Within HSE06-D3(BJ)//r2SCAN+rVV10, the reaction [C11H19O2]* + Hf(NMe2)4 → NMe2* + [C11H19O2]Hf(NMe2)3* (Hf(NMe2)4 = tetrakis(dimethylamido)hafnium) at a full inhibitor layer of 2,2,6,6-tetramethyl-3,5-heptanedione (enol) (bound by Hthd + OH* → C11H19O2* + H2O; 1.4 per nm²), less one molecule per cell, on amorphous SiO2 with 4.1 OH/nm² (1.45 nm² cell) (remark: not checked against measurements; one patch of a glass that a learned potential made; the slab has a lower form) is found to have a ΔE, separated reactants → adsorbed products of 1.07 eV.
Within r2SCAN+rVV10//rev-vdW-DF2, SiH4* dissociation to SiH3* + H* on Ni-terminated δ-Ni2Si(100) (cell axes ordered b < a < c) (remark: not checked against measurements) is found to have a ΔrE for separately adsorbed species of -0.53 eV.
Ni(CH2CHCH2)* dissociation to Ni(CH2CHCH)* and H* on the Al/Ni-terminated NiAl(110) surface at a preadsorbed Al coverage of 12.8 nm⁻² (0.94 nm² cell) was studied in optB88-vdW//rev-vdW-DF2 (remark: this method puts whole depositions too far uphill), where its ΔrE for separately adsorbed species equals 0.73 eV.
Within optB88-vdW//r2SCAN+rVV10, the reaction MoOCl4 → MoOCl4* (between the inhibitors) at a full inhibitor layer of butanal (bound by butanal → C4H7O* + ½ H2; 5.9 per nm²), less one molecule per cell, on bare Mo(110) surface (1.54 nm² cell) (remark: not checked against measurements; other bonds change too) is found to have a ΔE, separated reactants → adsorbed products of -1.89 eV.
the reaction dmpd* + O* → CH3C(CH)CHC(CH2)CH3* + OH* on Ru(10-15) (dmpd: 2,4-dimethylpentadienyl) was studied in r2SCAN+rVV10//rev-vdW-DF2 (remark: not checked against measurements), where its ΔrE for separately adsorbed species equals 0.74 eV.
Within r2SCAN+rVV10, the reaction N-H* + MoO2Br2 → N-MoO2Br* + HBr on a-Si3N4 with 4.3 NH2/nm² and 4.3 NH/nm² (1.16 nm² cell) (remark: not checked against measurements; its edge-sharing tetrahedra may be unusually reactive; one patch of a glass that a learned potential made; the adsorbed by-product has given its proton to another atom; the slab has a lower form) is found to have a ΔE, separated reactants → adsorbed products of -1.47 eV and a desorption energy of the gaseous by-product of 1.41 eV.
Within RPBE//rev-vdW-DF2, the bimolecular surface reaction of AlH3Cl and IrCl2 adsorbates to AlH2Cl and IrHCl2 adsorbates on the (111) face of iridium (remark: this method puts whole depositions too far uphill; a bond is so stretched that an adsorbate may be little more than its pieces) is found to have a ΔrE for separately adsorbed species of -0.12 eV.
Within r2SCAN+rVV10, the etch step *WO2 + *O → WO3(g) (the W is an adatom, and takes O from the terrace) on W(110) whose terrace holds 8.0 O atoms per nm² (1.13 nm² cell) (remark: not checked against measurements) is found to have a ΔE to the separated products of 5.95 eV, a reaction energy to the adsorbed products, before desorption of 0.15 eV, a product desorption energy of 5.81 eV, a reaction energy to the adsorbed product in its most stable configuration found of 0.00 eV and an E_des (from the most stable adsorbed form found) of 5.95 eV.